DFT results

According to r2SCAN meta-GGA, a tetragonal LuTaO$_{4}$(112) slab (space group I4$_{1}$/a) (terminated by O over 2 O, O and Lu$_{2}$Ta$_{2}$, from the bulk band edges) has an E$_{vac}$ − E$_{VBM}$ of 7.29 eV.
According to r2SCAN meta-GGA, the (001) surface of B4C (space group Cm) (ending in 2 B over 2 B, 2 B and B, from the bulk band edges) has an E$_{vac}$ − E$_{VBM}$ of 6.41 eV.
According to r²SCAN+rVV10, a monoclinic Ca$_{2}$Sb$_{2}$S$_{5}$(10-1) slab (space group P2$_{1}$/c) (terminated by Ca over S, from the bulk band edges) has an E$_{vac}$ − E$_{VBM}$ of 4.45 eV.
At the r²SCAN+rVV10 level, a tetragonal CsCd$_{4}$As$_{3}$(001) slab (space group P4/mmm) (terminated by a half layer of Cs over As, from the bulk band edges) shows an E$_{vac}$ − E$_{VBM}$ of 2.00 eV.
According to HSE06 hybrid DFT, an orthorhombic Sr$_{2}$GeO$_{4}$(111) slab (space group Fddd) (terminated by Sr over O, from the bulk band edges) has an E$_{vac}$ − E$_{VBM}$ of 4.56 eV.
At the r2SCAN meta-GGA level, the (0001) surface of Ca3N2 (space group R-3c) (ending in N over 3 Ca, from the bulk band edges) shows an E$_{vac}$ − E$_{VBM}$ of 2.72 eV.
At the HSE06 hybrid DFT level, the (011) surface of Ag2ZnSiS4 (space group Pc) (ending in half a plane of Ag over S, from the bulk band edges) shows an E$_{vac}$ − E$_{VBM}$ of 6.63 eV.
At the r2SCAN meta-GGA level, a cubic Na$_{3}$OCl(210) slab (space group Pm-3m) (terminated by NaCl over Na$_{2}$O, from the bulk band edges) shows an E$_{vac}$ − E$_{VBM}$ of 4.45 eV.
At the r²SCAN+U level, a monoclinic Mg$_{2}$Ni$_{3}$O$_{8}$(001) slab (space group C2/m) (terminated by Mg over 2 O, from the bulk band edges) shows an E$_{vac}$ − E$_{VBM}$ of 6.62 eV.
According to r²SCAN+U, the (111) BaSrMnWO6 surface (space group F-43m) (outermost layer a half layer of Mn, subsurface BaO3, from the bulk band edges) has an E$_{vac}$ − E$_{VBM}$ of 3.17 eV.
At the HSE06 hybrid DFT level, a cubic Ge$_{3}$N$_{4}$(110) slab (space group I-43d) (terminated by a half layer of Ge over Ge and N, from the bulk band edges) shows an E$_{vac}$ − E$_{VBM}$ of 6.78 eV.
According to HSE06 hybrid DFT, a rhombohedral Cu$_{3}$VSeS$_{3}$(02-21) slab (space group R3m) (terminated by V over 2 S, from the bulk band edges) has an E$_{vac}$ − E$_{VBM}$ of 4.47 eV.